1. WSSe (space group P-6m2): DFT (r2SCAN) (remark: doubtful: it includes the strain energy of another functional's geometry) enthalpy of formation -0.75 eV/atom
2. AgAuCuIn (space group Pmm2), 1 + 1 superlattice: DFT (r2SCAN) enthalpy of formation -0.01 eV/atom
3. NiPdGe2 (space group Pmn21), 2 + 2 superlattice: MACE-MPA-0 (machine-learned potential) enthalpy of formation -0.37 eV/atom
4. HfSn3S8 (space group R-3m): DFT (r2SCAN) enthalpy of formation -0.78 eV/atom